First-principles data

crystal; system; functional; result
α-cristobalite SiO2(101) with 4.9 single silanols per nm²; "band of the Si-O stretch of OH bonded to Si (mixed with the motion of the slab's own bonds; bend of OH bonded to Si; the higher in wavenumber of 2 such; 3 modes per cell) at the reacting site before the step O-SiMe3* + [AlMe2(OiPr)]2 → O-Al2Me3(OiPr)2* + SiMe4 (earlier: SiMe3(NMe2) binds at O-H and loses NMe2 as HNMe2), 1.6 nm² cell"; DFT-PBEsol; mean length of the bonds involved in the stretch 1.637 angstrom
β-Si3N4(0001) with 6.0 NH2 and 6.0 NH per nm²; band of the antisymmetric Si-N stretch of NH bonded to two Si (3 modes per cell) at the reacting site before the step N-H* + HfI4 → N-HfI3* + HI, 1.5 nm² cell; r2SCAN+rVV10; "mean length of the bonds involved in the stretch 1.709 angstrom; Cartesian harmonic force constant k coupling the two atoms along their bond 20.4 eV/Å²"